DFT results

Crystal & Symmetry & System & Theory & Result \\
\hline
tetragonal intermetallic Sc$_3$Ni$_2$Hg & P4/mmm, no. 123 & - & SevenNet-l3i5 (machine-learned potential) & lowest zone-centre optic mode frequency (negative when imaginary) 50.24 1/cm \\
monoclinic lead tin mercury sulfide Pb$_2$Sn$_2$HgS$_5$ & Cm, no. 8 & +1.5% biaxial strain in the (010) plane, other dimensions held & r2SCAN & lowest zone-centre optic mode frequency (negative when imaginary) 23.83 1/cm \\
cubic radium yttrium molybdenum oxide Ra$_2$YMoO$_6$ & Fm$\bar{3}$m, no. 225 & +1.5% biaxial strain in the (001) plane & r2SCAN & lowest zone-centre optic mode frequency (negative when imaginary) 83.19 1/cm \\
tetragonal intermetallic Mg$_6$LaSc & P4/mmm, no. 123 & - & PET-OMat-S (machine-learned potential) & lowest zone-centre optic mode frequency (negative when imaginary) 53.62 1/cm \\
rhombohedral intermetallic Sr$_2$CuZn & R3m, no. 160 & - & r2SCAN & lowest zone-centre optic mode frequency (negative when imaginary) 63.73 1/cm \\
TiZnIn2 & P4/mmm & on the lattice of ScZnIn2 & PET-OMAD-S (machine-learned potential) & lowest zone-centre optic mode frequency (negative when imaginary) 80.56 1/cm \\
orthorhombic intermetallic Pd$_5$Hf & Cmmm, no. 65 & on the lattice of Pd5Zn & HSE06 & lowest zone-centre optic mode frequency (negative when imaginary) 107.4 1/cm \\
orthorhombic NaLi$_2$Zr$_3$Rh$_3$Sn$_3$ & Imm2, no. 44 & - & HISS & lowest zone-centre optic mode frequency (negative when imaginary) 106.2 1/cm \\
trigonal scandium gallium aluminum nitride ScGaAl$_2$N$_4$ & P3m1, no. 156 & - & r2SCAN & lowest zone-centre optic mode frequency (negative when imaginary) 116.2 1/cm; lattice thermal conductivity (κ$_{xx}$ + κ$_{yy}$ + κ$_{zz}$)/3 at 300 K 73.13 W m-1 K-1; phonon thermal conductivity κ$_{ph}$ in the plane normal to c at 300 K 93.12 W m-1 K-1; κ$_L$ along the c axis at 300 K 33.15 W m-1 K-1; orientation-averaged phonon thermal conductivity at 300 K for isotopically pure material 74.77 W m-1 K-1 \\
trigonal lutetium zirconium nitride Lu$_2$ZrN$_3$ & P$\bar{3}$m1, no. 164 & - & PBEsol & lowest zone-centre optic mode frequency (negative when imaginary) 106.7 1/cm; phonon resistivity ρ$_{ph}$ perpendicular to c at T = 300 K 15.10 micro-ohm cm; phonon contribution to the c-axis resistivity at 300 K 27.31 micro-ohm cm; EPC constant λ 0.371; average distance an electron travels between collisions at 300 K 10.02 nm \\
monoclinic Bi$_2$OSe$_2$ & C2/m, no. 12 & - & rVV10 & lowest zone-centre optic mode frequency (negative when imaginary) 34.95 1/cm \\
tetragonal intermetallic MnRh$_2$Al$_3$ & P4/mmm, no. 123 & +1.5% biaxial strain in the (001) plane & HSE06 & lowest zone-centre optic mode frequency (negative when imaginary) 106.8 1/cm \\
rhombohedral sodium zinc arsenide Na$_4$ZnAs$_2$ & R$\bar{3}$m, no. 166 & -0.8% biaxial strain in the (0001) plane & r2SCAN & lowest zone-centre optic mode frequency (negative when imaginary) 40.31 1/cm \\
SrGa2Ge2 & P-3m1 & - & WC & lowest zone-centre optic mode frequency (negative when imaginary) 33.62 1/cm \\
rhombohedral Al$_2$PAs & R$\bar{3}$m, no. 166 & +2.4% biaxial strain in the (0001) plane & r2SCAN & lowest zone-centre optic mode frequency (negative when imaginary) 72.58 1/cm \\
MgHg3S2Te2 & R3m & +2% biaxial strain in the (0001) plane, other dimensions held & PBEsol & lowest zone-centre optic mode frequency (negative when imaginary) 18.56 1/cm \\
orthorhombic intermetallic HfTaCoNi & Amm2, no. 38 & - & HSE06 & lowest zone-centre optic mode frequency (negative when imaginary) 102.5 1/cm \\
tetragonal intermetallic NbRh$_2$Pt & P4/mmm, no. 123 & - & PBEsol & lowest zone-centre optic mode frequency (negative when imaginary) 123.3 1/cm; phonon resistivity ρ$_{ph}$ perpendicular to c at T = 300 K 15.48 micro-ohm cm; phonon contribution to the c-axis resistivity at 300 K 16.79 micro-ohm cm; EPC constant λ 0.330; average distance an electron travels between collisions at 300 K 8.597 nm \\
tetragonal BeZnGeTe$_4$ & I$\bar{4}$, no. 82 & - & HSE06 & lowest zone-centre optic mode frequency (negative when imaginary) 63.68 1/cm \\
rhombohedral zinc sulfide ZnS & R3m, no. 160 & - & PBEsol & lowest zone-centre optic mode frequency (negative when imaginary) 56.01 1/cm \\
triclinic Ag$_2$Zn$_2$AlGaTe$_6$ & P1, no. 1 & at 6 GPa & HSE06 & lowest zone-centre optic mode frequency (negative when imaginary) 22.95 1/cm \\
rhombohedral InAl$_4$SbAs$_4$ & R3m, no. 160 & -0.5% biaxial strain in the (11-20) plane & r2SCAN & lowest zone-centre optic mode frequency (negative when imaginary) 39.61 1/cm \\
L12 Ni3Ge & Pm-3m & -3% biaxial strain in the (111) plane & CHGNet 0.3.0 (machine-learned potential) & lowest zone-centre optic mode frequency (negative when imaginary) 40.59 1/cm \\
tetragonal beryllium lithium bromide BeLi$_2$Br$_4$ & I$\bar{4}$2m, no. 121 & - & PBEsol & lowest zone-centre optic mode frequency (negative when imaginary) 41.83 1/cm; relative permittivity ε$_r$ (electronic contribution, averaged over directions) 2.952; n$_∞$ (orientational average) 1.718; birefringence n$_∥$ − n$_⊥$ relative to the optic axis 0.010 \\
tetragonal BeCdGe$_2$Bi$_4$ & I$\bar{4}$, no. 82 & - & PBEsol & lowest zone-centre optic mode frequency (negative when imaginary) 27.90 1/cm \\
orthorhombic intermetallic Ti$_4$W$_3$Al & Pmmm, no. 47 & - & PBEsol & lowest zone-centre optic mode frequency (negative when imaginary) 74.97 1/cm; EPC constant λ 0.773; average distance an electron travels between collisions at 300 K 2.826 nm \\
LuScTe2BrCl & Pmm2 & +3% biaxial strain in the (001) plane & HSE06+D3 & lowest zone-centre optic mode frequency (negative when imaginary) 51.42 1/cm \\
tetragonal intermetallic Ta$_4$Nb$_3$W & P4/mmm, no. 123 & - & PBEsol & lowest zone-centre optic mode frequency (negative when imaginary) 40.68 1/cm; phonon resistivity ρ$_{ph}$ perpendicular to c at T = 300 K 13.51 micro-ohm cm; phonon contribution to the c-axis resistivity at 300 K 19.29 micro-ohm cm; EPC constant λ 0.859; average distance an electron travels between collisions at 300 K 3.793 nm \\
orthorhombic Cd$_3$ZnTe$_3$S & Pmm2, no. 25 & +2% uniaxial strain along [001] & PBEsol & lowest zone-centre optic mode frequency (negative when imaginary) 29.53 1/cm \\
tetragonal intermetallic Hf$_3$TaRh$_2$ & P4/mmm, no. 123 & - & PBEsol & lowest zone-centre optic mode frequency (negative when imaginary) 66.08 1/cm; phonon resistivity ρ$_{ph}$ perpendicular to c at T = 300 K 19.75 micro-ohm cm; phonon contribution to the c-axis resistivity at 300 K 68.50 micro-ohm cm; EPC constant λ 0.513; average distance an electron travels between collisions at 300 K 5.588 nm \\
tetragonal In$_3$NAs$_2$ & I$\bar{4}$m2, no. 119 & - & PBEsol & lowest zone-centre optic mode frequency (negative when imaginary) 39.17 1/cm \\
Hf2GaN & P63/mmc & - & PET-OMat-S (machine-learned potential) & lowest zone-centre optic mode frequency (negative when imaginary) 54.72 1/cm \\